DFT results

[r2SCAN+rVV10//rev-vdW-DF2] Si-terminated NbSi2(10-12) slab with adsorbed cyclo[CH(Si)CHCHCHCH] (remark: the same calculation in rev-vdW-DF2 missed its lab check): formation energy (against SiH4(g), CH4(g) and H2(g)) = 5.31 eV
[r2SCAN+rVV10//rev-vdW-DF2] CH3CH2CH2CH2 bound to the silicon-terminated (10-11) face of hexagonal-phase MoSi2 (remark: the same calculation in rev-vdW-DF2 missed its lab check): formation energy (against CH4(g) and H2(g)) = 1.89 eV
[r²SCAN] missing nitrogen atom near the interface of Al0.5Ga0.5N coherently grown on GaN(0001), 1.0 Å into the Al0.5Ga0.5N from interface 1, the Ga face, (0001), of GaN against Al0.5Ga0.5N, at a site bonded to 1 Al + 3 Ga, Fermi level at the VBM of GaN, against N2 molecules (remark: one site in one model; not checked against measurements): formation energy (charge +3) = 2.36 eV, formation energy (charge +2) = 2.27 eV, formation energy (charge +1) = 2.18 eV, formation energy (charge 0) = 4.68 eV, formation energy (charge -1) = 7.43 eV
[r2SCAN+rVV10//rev-vdW-DF2] Al(N(CH3)2)I adsorbate on the Al3Ti(110) slab with a terminating Al layer (remark: the same calculation in rev-vdW-DF2 missed its lab check): formation energy (against Al(s), CH4(g), NH3(g), HI(g) and H2(g)) = -1.31 eV